## SiO2(101) (α-cristobalite, 4.9 single silanols/nm²), band of the O-H stretch of weakly hydrogen-bonded OH bonded to Si (3 modes per cell) at the reacting site before the step Mg-O-H* + HfCl4 → Mg-O-HfCl3* + HCl (earlier: MgCp2 binds at O-H and loses Cp as CpH, then H2O replaces the grafted group's Cp with OH, releasing CpH), cell covering 1.6 square nanometres
rev-vdW-DF2 results
remark: other bonds also changed, which the equation doesn't show
average length of the stretching bonds: 0.982 Å

## AlN(10-10), with one NH2 on each top Al and one H on each top N, band of the Al-N stretch of NH2 bonded to Al and Hf (mixed with the antisymmetric Al-N stretch of NH bonded to three Al; one mode per cell) at the reacting site after the step N-H* + HfCl4 → N-HfCl3* + HCl, 0.9 nm² cell
GGA-PBEsol results
remark: the product may have lower forms
average length of the stretching bonds: 1.915 Å

## amorphous InGaZnO4 with 6.9 OH/nm², band of the O-H stretch of weakly hydrogen-bonded OH bonded to Ga and In (one mode per cell) at the reacting site before the step O-H* + O-SiH3* → (O)2SiH2* + H2 (earlier: SiH3(NiPr2) binds at O-H and loses NiPr2 as HNiPr2), cell covering 1.2 square nanometres
rev-vdW-DF2 results
remark: one small patch, and a learned potential made the glass
average length of the stretching bonds: 0.979 Å

## (10-10) surface of β-Si3N4 bearing 4.5 NH2 and 4.5 NH per square nanometer, band of the Si-N stretch of NH2 bonded to Si (2 modes per cell) at the reacting site before the step N-H* + SiMe3(NMe2) → N-SiMe3* + HNMe2, cell covering 1.3 square nanometres
HSE06-D3(BJ) results
average length of the stretching bonds: 1.727 Å

## clean Mo(110) surface, band of the antisymmetric C-H stretch of CH3 bonded to three Mo (the higher in wavenumber of 2 such; one mode per cell) at the reacting site before the step Me* + H* → CH4 (earlier: CH4 dissociates at a bond to H), cell covering 1.1 square nanometres
GGA-PBEsol results
average length of the stretching bonds: 1.128 Å

## Si(100)-(2×1), with one H on each dimer atom, band of the antisymmetric C-H stretch of CH3 bonded to O (6 modes per cell) at the reacting site after the step Si-H* + Hf(OMe)4 → Si-Hf(OMe)3* + MeOH, 1.2 nm² cell
GGA-PBEsol results
remark: the product may have lower forms
average length of the stretching bonds: 1.106 Å

## clean Ru(0001) surface, band of the symmetric Ru-C stretch of CH bonded to two C and Ru (2 modes per cell) at the reacting site after the step RuCp2 → Ru(C5H5)* + C5H5*, cell covering 1.0 square nanometres
GGA-PBEsol results
remark: the product may have lower forms
average length of the stretching bonds: 2.250 Å

## 4H-SiC(0001) surface with each topmost Si atom terminated by one OH group, band of the Si-O stretch of OH bonded to Hf and Si (2 modes per cell) at the reacting site after the step O-H* + HfCl4 → O-HfCl3* + HCl, cell covering 1.0 square nanometres
GGA-PBEsol results
remark: an idealized termination; the product may have lower forms
average length of the stretching bonds: 1.705 Å